cesium sodium vanadium oxide (Cs2NaVO4) (space group #11), neutral Cu in an interstitial position (Cu_i), 32-atom cell, chemical potentials of the pure elements
functional: DFT-HSE06
remark: doubtful: it includes the strain energy of another functional's geometry
formation energy: 3.33 eV

Sn3Si4Ge7 (space group Imm2), neutral Sn vacancy (site 3 of 3), 28-atom cell
functional: DFT-r2SCAN
mean outward shift of the defect site's first shell of neighbours: -0.183 Å
largest shift of a host atom: 0.330 Å

AsIMg4Se2 (space group #82)
functional: DFT-HSE06
theoretical band gap: 2.69 eV

α-tin monoxide (space group #129), Ag on the Sn site (Ag_Sn), 1 out of 16
functional: r²SCAN+rVV10
density of states within about 0.4 eV of the Fermi level: 0.095 states/eV per atom

ordered Mg0.5Cd0.25Zn0.25O (space group #121), (100) facet, 7.1 Å thick film
functional: DFT-PBEsol
surface energy: 2.39 J/m²

CGe6Si5 (space group #6), Bi on the Ge site (Bi_Ge) (site 2 of 6), 1 out of 12
functional: DFT-PBEsol
substitution energy: 1.48 eV

ordered Al0.5In1.5Cu (space group #42)
functional: DFT-r2SCAN
density: 7.526 g/cm³
mean distance to the nearest neighbour: 2.702 Å
lattice constant a: 5.244 Å
lattice constant b: 9.119 Å
lattice constant c: 9.201 Å
mean distance from Al to its 15 nearest neighbours: 3.150 Å

Cd2S2TeZn (space group #44), (100) facet, 6.2 Å thick film
functional: DFT-r2SCAN
remark: doubtful: the cells may differ in a second way, such as a distortion that only some of them made, so their differences needn't come from the stated change
theoretical smallest direct gap: 1.895 eV

lead cadmium zinc selenide (PbCdZn2Se4) (space group #82), Ag on the Pb site (Ag_Pb), 1 out of 4
functional: DFT-PBEsol
remark: doubtful
net spin moment of the cell: 0.111 μB
largest spin moment on one atom: 0.038 μB

CaInN, (100) film, about 11 Å thick (on the ordered crystal's own axes), with Tl for the outermost In
functional: SCAN+rVV10
work function: 3.36 eV

wolframite-type scandium niobate (space group #13), Re on the Nb site (Re_Nb), 12.5% Re substitution
functional: r²SCAN+D3(BJ)-ATM
net spin moment of the cell: 2 μB
largest spin moment on one atom: 1.014 μB

Sr-Rh-Ga compound Sr2RhGa (space group #160), (11-20) facet, 6.4 Å thick film
functional: DFT-HSE06
remark: doubtful: it includes the strain energy of another functional's geometry
surface energy: 0.68 J/m²

ordered Hg0.4Zn0.6Te (space group #8), (010) facet, 4.4 Å thick film
functional: DFT-HSE06
theoretical band gap: 2.57 eV

Ba2In5Ga3 (space group C222), Zn substituting for In (site 2 of 4), 1 in 15
functional: DFT-r2SCAN
lattice constant a: 6.811 Å
lattice constant b: 6.778 Å
lattice constant c: 11.61 Å
mean distance from the doped site to its 4 nearest neighbours: 2.822 Å
change in volume per atom: -1.459 %

cesium palladium antimonide (Cs2PdSb2) (space group #63), (010) facet, 7.5 Å thick film
functional: PBEsol+DMFT
largest lasting moment of a d shell in the paramagnet: 0.004 μB
largest instantaneous moment of a d shell: 0.631 μB

cobalt gallium germanide (Co3Ga2Ge2) (space group #71)
functional: optB88-vdW
density of states within about 0.2 eV of the Fermi level: 0.546 states/eV per atom

inverse trirutile O6V2W
functional: DFT-r2SCAN
theoretical band gap: 0.00 eV

zirconium niobium iron phosphide (Zr3NbFe4P4) (space group #6)
functional: DFT-PBEsol
formation energy: -1.16 eV per atom

Zn-Al compound Zn7Al (space group #139), (100) facet, 9.7 Å thick film
functional: HISS
work function: 4.47 eV

CaCo2NSi2 (space group #139), (100) facet, 3.7 Å thick film
functional: r²SCAN+rVV10
net magnetic moment: 0.34 μB per atom

Li8TaO6 (space group R-3)
functional: vdW-DF3-opt2
density of states within about 0.4 eV of the Fermi level: 0.358 states/eV per atom

zirconium tantalum iridium silicide (ZrTaIr2Si2) (space group #11), Sc on the Ta site (Sc_Ta), 1 out of 4
functional: DFT-PBEsol
density of states within about 0.4 eV of the Fermi level: 0.496 states/eV per atom

Ru-Pt-Al compound Ru3PtAl4 (space group #166)
functional: PET-MAD-S 1.6 (machine-learned potential)
lowest optical phonon at the zone centre (negative if imaginary): 125.6 cm⁻¹

strontium magnesium zinc germanide (SrMgZn2Ge2) (space group #164), neutral Ge self-interstitial (Ge_i), 24-atom cell, chemical potentials of the pure elements
functional: AM05
remark: doubtful: it includes the strain energy of another functional's geometry
formation energy: 1.87 eV